Computed values

tetragonal SnCuNi (P4_2/mmc) was studied in r2SCAN, where its ρλ figure of merit along the worst transport axis equals 14.5 ×10⁻¹⁶ Ω m².
rhombohedral InAgS2 (R3m) was studied in r2SCAN, where its formation energy equals -0.52 eV atom⁻¹.